MACE-MPA-0 (machine-learned potential) predicts that FeAl$_3$ (space group Pm$\bar{3}$m) has a bulk elastic modulus of 128 GPa.

PBE predicts that SnGeSi$_2$O$_8$ (space group C2) has a directionally averaged hole effective mass (harmonic mean) of 3.508 m0.